Calculated properties

Task: estimate the r2SCAN on HSE06 geometries result for a vacancy on the Si sublattice paired with a F interstitial in 4H-SiC (P6$_{3}$mc) (4H polytype, charge 0, spin 3/2, on the hexagonal site of Si, about Cs symmetry, nucleus: C with 4 Si at 1.87 to 1.89 Å, 2.87 Å from the atom with the most spin, mean of 3 alike) (remark: a state with opposed spins is lower; not HSE06's ground state; in a test radical the isotropic part was over 25% off the all-electron value).
Answer: ¹³C isotropic hyperfine parameter a$_{iso}$ 7.00 MHz and anisotropic ¹³C HFC A$_{aniso}$ (A∥ = A$_{iso}$ + 2A_aniso) 1.40 MHz

Task: estimate the r2SCAN on HSE06 geometries result for a vacancy of C next to interstitial H in C (Fd-3m) (charge 0, spin 3/2, about C3v symmetry, nucleus: C with 4 C at 1.54 Å, 2.52 Å from the atom with the most spin, mean of 3 alike, the higher in isotropic coupling's size of 2 such) (remark: a state with opposed spins is lower; not HSE06's ground state; in a test radical the isotropic part was over 25% off the all-electron value).
Answer: ¹³C isotropic hyperfine parameter a$_{iso}$ 4.50 MHz and anisotropic ¹³C HFC A$_{aniso}$ (A∥ = A$_{iso}$ + 2A_aniso) -0.43 MHz